Simulation summary

Sc2GeO5 (space group C2/c); r2SCAN meta-GGA; volume: 12.5 Å³ per atom
chalcopyrite CdSnP2 (space group I-42d); r2SCAN meta-GGA; band gap's slope at 300 K (by vibrations at a fixed lattice): -0.21 meV/K; band gap's zero point shift (by vibrations at a fixed lattice): -38 meV; band gap's shift at 300 K (by vibrations at a fixed lattice): -81 meV
KAl2(PO4)2(OH)·4H2O (space group Pba2); r²SCAN and r²SCAN+rVV10 (remark: signs depend on the cell's orientation); Pockels coefficient (r42): -2.69 pm/V; Pockels coefficient (r51): -1.46 pm/V; Pockels coefficient (r23): -1.04 pm/V; Pockels coefficient (r13): -1.04 pm/V; Pockels coefficient (r33): -0.40 pm/V
Ba₂S₃ (space group I4₁md), mobile holes (h⁺); HSE06+SOC; Seebeck coefficient at 900 K (doping 1e+18 per cm³): 726 μV/K; Seebeck coefficient at 900 K (doping 1e+19 per cm³): 528 μV/K; Seebeck coefficient at 900 K (doping 1e+20 per cm³): 329 μV/K; Seebeck coefficient at 900 K (doping 1e+21 per cm³): 133 μV/K
CaMn₂F₆ (space group P4₂/mnm); r²SCAN+U; nearest neighbours (Mn–F): 2.12 Å; nearest neighbours (Ca–F): 2.22 Å
W₃Mo (space group P4/mmm), Mo 3d5/2 core-level photoemission; HSE06 hybrid DFT; binding energy from the Fermi level: 226.90 eV
Zn2Sc2O5 (space group R3m); r2SCAN meta-GGA; electronic permittivity: 4.10; ionic permittivity: 11.7; refractive index: 2.02; birefringence: 0.047; reflectance below the gap: 0.115; electronic polarisability: 13.3 Å³ per formula unit
wurtz-stannite Li₂CdGeO₄; r2SCAN meta-GGA (remark: signs depend on the cell's orientation); second-harmonic coefficient (d33): 1.71 pm/V; second-harmonic coefficient (d32): -0.38 pm/V; second-harmonic coefficient (d31): 0.16 pm/V
Ba₂MnTe₃ (space group Pnma), at 300 K; r²SCAN+rVV10; frequency below which heat is carried (50%): 33 cm-1; frequency below which heat is carried (90%): 78 cm-1
xenotime terbium phosphate, n-type conduction; r²SCAN+SOC; Seebeck coefficient at 600 K (doping 1e+18 per cm³): -763 μV/K; Seebeck coefficient at 600 K (doping 1e+19 per cm³): -565 μV/K; Seebeck coefficient at 600 K (doping 1e+20 per cm³): -368 μV/K; Seebeck coefficient at 600 K (doping 1e+21 per cm³): -180 μV/K
ZnNi₂F₆ (space group P4₂/mnm); r²SCAN+U and HSE06; electronic permittivity: 2.40; ionic permittivity: 3.18; refractive index: 1.55; birefringence: 0.035; reflectance below the gap: 0.046; electronic polarisability: 7.70 Å³ per formula unit
USb₂O₆ (space group C2/m); r²SCAN+rVV10; vibrational free energy (50 K): 60 meV/atom; vibrational free energy (100 K): 58 meV/atom; vibrational free energy (200 K): 45 meV/atom; vibrational free energy (298 K): 25 meV/atom; vibrational free energy (600 K): -75 meV/atom; vibrational free energy (1000 K): -263 meV/atom
CsEr₆CI₁₂ (space group R3̄), at 600 K; r²SCAN+rVV10; cubic forces at classical thermal displacements percent of harmonic: 29; four phonon percent of heat carrying phonons scattering: 19; tunnelling percent of conductivity: 33
Zn₂TeSe (space group P4̄m2); r²SCAN and r²SCAN+rVV10; refractive indices for light polarised (across c): 2.680; refractive indices for light polarised (along c): 2.679
Si (space group I-43m); r2SCAN meta-GGA (remark: signs depend on the cell's orientation); Pockels coefficient (r41): 0.66 pm/V
PbNiF₆ (space group R3̄); r²SCAN+U; percent change of axes for 1 percent of volume (a): 0.52; percent change of axes for 1 percent of volume (c): -0.03